DFT results

CdBa$_{2}$P$_{2}$ in Cmc2$_{1}$, No. 36, (100) slab, 8.9 Å thick by r2SCAN => electron affinity χ 2.33 eV
CeSr$_{2}$O$_{4}$ in Pbam, No. 55, (100) slab, 6.1 Å thick by sX-LDA => electron affinity χ 2.88 eV
InAl3As2Sb2 in P3m1, (11-20) surface, 10.6 Å film by HSE03 => electron affinity χ 3.78 eV
AlIn$_{4}$P$_{3}$Sb$_{2}$ in I$\bar{4}$m2, No. 119, (100) slab, 4.3 Å thick by r2SCAN => electron affinity χ 3.73 eV
Sn$_{4}$AuRb$_{3}$ in Pmmn, No. 59, (001) slab, 13.1 Å thick by HSE06 => electron affinity χ 2.86 eV
CdBaO$_{2}$ in Pnma, No. 62, (001) slab, 6.0 Å thick by optB88-vdW => electron affinity χ 3.22 eV
wolframite-type MoMgO$_{4}$, (001) slab, 7.3 Å thick by PBEsol => electron affinity χ 4.57 eV
BiHgAs, slab cut parallel to the (11$\bar{2}$0) plane, thickness ≈ 8 Å by PBEsol => electron affinity χ 3.89 eV
Sr$_{3}$NaSb$_{2}$H in Immm, No. 71, (010) slab, 12.2 Å thick by LDA => electron affinity χ 1.97 eV
SrGeSe$_{3}$ in C2/m, No. 12, (001) slab, 14.1 Å thick by PBEsol => electron affinity χ 3.73 eV
W2S3Se in P21/m, sheet, 2 layers by rSCAN => electron affinity χ 3.74 eV
GaAgS$_{2}$ in Pmn2$_{1}$, No. 31, (100) slab, 5.8 Å thick by HSE06 => electron affinity χ 3.74 eV
BaAg2SiSe2Te2 in C2, (100) surface, 7.3 Å film by HISS => electron affinity χ 3.35 eV
AlIn$_{4}$As$_{2}$Sb$_{3}$ in Imm2, No. 44, (100) slab, 8.9 Å thick by PBEsol => electron affinity χ 3.96 eV
MoSSe in Pnnm, No. 58, 2D form, 3 layers thick by HSE06+D3 => electron affinity χ 3.92 eV
IrAsTe in P2$_{1}$3, No. 198, (001) slab, 12.3 Å thick by r2SCAN+rVV10 => electron affinity χ 4.61 eV